Simulation summary

Calculations on CsW9N12 (P-62m) with r2SCAN yield a formation energy of -0.41 eV per atom.

With a search for hops corrected in HSE06 (with a learned potential, which alone relaxed some or all structures), we obtain for Ca1 Mn1 O6 Si2 (C2/c, monoclinic) a migration barrier for interstitial H in all three directions, by HSE06 of 0.93 eV.

Calculations on Br1 F2 In1 (P4₂/mnm, tetragonal) with r2SCAN yield a volume of 18.8 Å³ per atom.

With r2SCAN, we obtain for Ca1 Ge3 La1 (Fmmm, orthorhombic) a volume of 26.0 Å³ per atom.

Calculations on a neutral O vacancy in O10 Ru2 Ta3 (P2₁/c, monoclinic) (under oxygen-rich conditions) with r2SCAN yield a formation energy of 4.33 eV.

With r2SCAN, we obtain for Ba1 F7 Nb1 (Pa3̄, cubic) a shear modulus of 26 GPa and a Young's modulus of 66 GPa.

Calculations on spinel HgAl₂S₄ with HSE06 yield a calculated band gap of 2.41 eV.

Calculations on Ir3PtZnGa3 (P4mm) with r2SCAN yield a density of 15.60 g/cm³, an energy above competing phases of 52 meV/atom, a cohesive energy of 5.09 eV/atom and a states at Fermi level of 0.25 per eV per atom.

Calculations on Ac4 I4 O3 (Pmm2, orthorhombic) with G0W0 with the Bethe-Salpeter equation (from r2SCAN) (remark: estimated for the indirect exciton, with the direct one at 1.51 eV) yield a calculated optical gap by G0W0 and the Bethe-Salpeter equation of 0.97 eV.

Calculations on ordered Ge₀.₆₂₅Si₀.₃₇₅ (P4̄3m, cubic) with r2SCAN yield a density of 4.29 g/cm³, an energy above competing phases of 11 meV/atom and a cohesive energy of 4.16 eV/atom.

Calculations on Ba2 Cu3 F12 Tl2 (Pn3̄, cubic) with r2SCAN yield a density of 6.39 g/cm³, an energy above competing phases of 27 meV/atom and a cohesive energy of 4.21 eV/atom.

Calculations on Bi1 O56 P16 Tl31 (P1, triclinic) with r2SCAN yield a volume of 17.2 Å³ per atom.

With HSE06, we obtain for Ag1 Cu1 In2 Mg4 S8 (Pm, monoclinic) a calculated band gap of 2.54 eV.

With r2SCAN, harmonic, we obtain for CaScMg7Sn (P4/mmm) a lowest optical phonon at Γ (negative if imaginary) by r2SCAN of 31 cm⁻¹, a highest phonon at Γ without the LO shift by r2SCAN of 249 cm⁻¹, a lowest phonon among the waves that double the cell (negative if imaginary) by r2SCAN of 19 cm⁻¹, a most imaginary phonon (negative, or 0 if there is none) by r2SCAN of 0 cm⁻¹, a top of the phonon spectrum by r2SCAN of 257 cm⁻¹ and a mean phonon frequency by r2SCAN of 161 cm⁻¹.

Calculations on the (001) Co2 Si2 Zr1 surface (I4/mmm, tetragonal) with r2SCAN (remark: on the Zr side of (001), next to Zr) yield a barrier to splitting adsorbed H2 in r2SCAN of 0.25 eV, a transition-state energy for splitting H2 in r2SCAN of -0.04 eV and an energy of H2's fragments side by side in r2SCAN of -0.79 eV.

Calculations on Cl2 Se8 Zn9 (Pm, monoclinic) with r2SCAN+rVV10 yield a bulk modulus of 47 GPa.